Computed values

[r2SCAN meta-GGA] polar orthorhombic (Pca21) ZrO2 with Ho on 18.8% of the cation sites and compensating vacancies on 4.69% of the O sites, stress-free, one quasi-random Zr26Ho6O61 cell, single domain, axis 1 the long one and 3 along the polarization as counted from fluorite (remark: not checked against measurements; the polar phase is strongly distorted; a more distorted form of the stress-free polar phase is lower): piezoelectric charge coefficient (d33) = -0.1 pm/V, piezoelectric charge coefficient (d31) = 2.8 pm/V, piezoelectric charge coefficient (d32) = -1.7 pm/V, piezoelectric charge coefficient (d15) = 4.6 pm/V, piezoelectric charge coefficient (d24) = 13.5 pm/V, effective thin-film piezoelectric constant d33,f, clamped in plane, along c = 0.00 pm/V